Crystal & Space group & Method & Result \\
\hline
VW & Pm$\bar{3}$m, no. 221 & DFT-r2SCAN & nearest neighbours (V–W) 2.66 Å \\
PdSn$_4$Se$_3$ & Pm, no. 6 & r²SCAN+rVV10 & nearest neighbours (Pd–Sn) 2.65 Å; nearest neighbours (Sn–Se) 2.71 Å \\
MgCdInCl$_5$ & C2/c, no. 15 & r²SCAN+rVV10 & nearest neighbours (Mg–Cl) 2.45 Å; nearest neighbours (Cd–Cl) 2.47 Å; nearest neighbours (In–Cl) 2.97 Å \\
Mg$_3$VN$_3$ & Cmcm, no. 63 & DFT-r2SCAN & nearest neighbours (V–N) 1.78 Å; nearest neighbours (Mg–N) 2.16 Å \\
C$_5$H$_6$ClN$_3$O & Pnma, no. 62 & r²SCAN+rVV10 & nearest neighbours (C–H) 1.09 Å; nearest neighbours (C–N) 1.31 Å; nearest neighbours (C–O) 1.31 Å; nearest neighbours (C–Cl) 1.73 Å \\
BaSb & P-6m2 & r²SCAN+rVV10 & nearest neighbours (Sb–Sb) 2.99 Å; nearest neighbours (Ba–Sb) 3.48 Å \\
Ho$_4$Po$_3$S$_4$ & C2/m, no. 12 & r²SCAN+rVV10 & nearest neighbours (Ho–S) 2.65 Å; nearest neighbours (Po–Po) 3.00 Å; nearest neighbours (Ho–Po) 3.15 Å \\
Mg$_4$In & Imma, no. 74 & DFT-r2SCAN & nearest neighbours (Mg–Mg) 2.92 Å; nearest neighbours (Mg–In) 3.07 Å \\
InNb$_4$S$_8$ & P6$_3$/mmc, no. 194 & DFT-r2SCAN & nearest neighbours (Nb–S) 2.45 Å; nearest neighbours (In–S) 2.63 Å \\
YNiRuB2 & I-4m2 & DFT-r2SCAN & nearest neighbours (Ni–B) 2.08 Å; nearest neighbours (Ru–B) 2.08 Å; nearest neighbours (Y–B) 2.95 Å \\
CrPd$_6$Ag & P4/mmm, no. 123 & DFT-r2SCAN & nearest neighbours (Cr–Pd) 2.73 Å; nearest neighbours (Pd–Pd) 2.73 Å; nearest neighbours (Pd–Ag) 2.78 Å \\
Y$_2$MgGa$_3$ & Fmmm, no. 69 & DFT-r2SCAN & nearest neighbours (Ga–Ga) 2.55 Å; nearest neighbours (Mg–Ga) 2.63 Å; nearest neighbours (Y–Ga) 3.11 Å; nearest neighbours (Y–Mg) 3.17 Å \\
Ca2GdRuO6 & Pc & DFT-r2SCAN & nearest neighbours (Ru–O) 1.94 Å; nearest neighbours (Ca–O) 2.24 Å; nearest neighbours (Gd–O) 2.27 Å \\
BaCuIrO6 & C2, #5 & DFT-r2SCAN & nearest neighbours (Ir–O) 1.79 Å; nearest neighbours (Cu–O) 1.81 Å; nearest neighbours (Ba–O) 2.63 Å \\
PtCuZn & P3m1, no. 156 & DFT-r2SCAN & nearest neighbours (Cu–Zn) 2.39 Å; nearest neighbours (Pt–Zn) 2.69 Å \\
Y$_5$IrIn$_4$ & P4/mmm, no. 123 & DFT-r2SCAN & nearest neighbours (Y–Ir) 2.96 Å; nearest neighbours (Y–In) 3.26 Å \\
TaIrPd$_2$ & Amm2, no. 38 & DFT-r2SCAN & nearest neighbours (Ta–Ir) 2.74 Å; nearest neighbours (Ta–Pd) 2.74 Å; nearest neighbours (Ir–Pd) 2.75 Å; nearest neighbours (Pd–Pd) 2.75 Å \\
Mg$_6$GaBi$_3$ & Pbam, no. 55 & r²SCAN+rVV10 & nearest neighbours (Mg–Ga) 2.72 Å; nearest neighbours (Mg–Bi) 2.92 Å \\
Rb$_3$TbY$_2$S$_6$ & C2/m, no. 12 & r²SCAN+rVV10 & nearest neighbours (Y–S) 2.76 Å; nearest neighbours (Tb–S) 2.77 Å; nearest neighbours (Rb–S) 3.29 Å \\
MoCrB & Pnma, no. 62 & DFT-r2SCAN & nearest neighbours (Cr–B) 2.15 Å; nearest neighbours (Mo–B) 2.32 Å \\
V$_2$Co$_2$Ir$_2$ZnAl & P$\bar{4}$m2, no. 115 & DFT-r2SCAN & nearest neighbours (Ir–Al) 2.53 Å; nearest neighbours (V–Ir) 2.53 Å; nearest neighbours (Co–Zn) 2.54 Å; nearest neighbours (V–Co) 2.54 Å \\
PdIn6Sn2 & Amm2 & DFT-r2SCAN & nearest neighbours (Pd–In) 2.81 Å; nearest neighbours (In–Sn) 2.96 Å \\
Sc12Pt6Bi & Im-3 & DFT-r2SCAN & nearest neighbours (Sc–Pt) 2.50 Å; nearest neighbours (Sc–Bi) 3.26 Å \\
Ba$_2$Ga$_4$AlGe$_3$ & P$\bar{4}$m2, no. 115 & DFT-r2SCAN & nearest neighbours (Ga–Ge) 2.61 Å; nearest neighbours (Ga–Al) 2.68 Å; nearest neighbours (Ba–Ga) 3.47 Å \\